reaction Ru(MeCp)2* → Ru(cyclo[C(CH2)CHCHCHCH])(MeCp)* + H* on Ru(0001) by rev-vdW-DF2 (remark: this method missed its lab check) -> activation barrier from the adsorbed reactant 0.43 eV, energy of the transition state relative to the gas-phase reactant -0.86 eV
reaction Al(acac)(CH3)* → Al(acac)* + CH3* on Mo(321), acac: acetylacetonate by r²SCAN+rVV10//rev-vdW-DF2 (remark: the same calculation in rev-vdW-DF2 missed its lab check) -> activation barrier from the adsorbed reactant 0.18 eV
reaction RhO(cod)* → RhO* + cod* on Rh(211), cod: 1,5-cyclooctadiene by RPBE//rev-vdW-DF2 -> activation barrier from the adsorbed reactant 0.62 eV